At the r2SCAN on HSE06 geometries level, a pair made of a Be dopant on a B site and a C dopant on a N site in zinc-blende BN (charge -1, spin 1/2, about C3v symmetry, nucleus: B with 4 N at 1.53 to 1.58 Å, 4.08 Å from the atom with the most spin, mean of 3 alike) shows a nuclear quadrupole coupling constant of ¹¹B of -0.43 MHz and a Voronoi spin population of the atom of 0.006 electrons.